Q: What does EAM (force field) give for FeNi₅ (P4/mmm)?
A: The elastic constant C44 is 120.4 GPa, the Poisson's ratio (Hill average) is 0.303, the longitudinal speed of sound in a polycrystal is 5.520 km/s, the transverse speed of sound in a polycrystal is 2.937 km/s and the elastic Debye temperature is 439.0 K.

Q: What does HSE06+D3(BJ) give for ZrTiHfS₆ (Cm)?
A: The volume is 20.2 Å³/atom.

Task: estimate the PBEsol result for SrAg2S2 (P-3m1).
Answer: bulk modulus 66 GPa

Q: What does PET-OMat-S (machine-learned potential) give for MgTi2C (R3m)?
A: The elastic constant C44 is 27.68 GPa and the Poisson's ratio (Hill average) is 0.262.